Computed values

| compound | space group | method | mean Cu–neighbor distance (13 nearest neighbors) [Å] |
|---|---|---|---|
| CoCuAl2 | P2_1 | DFT-PBEsol | 2.648 |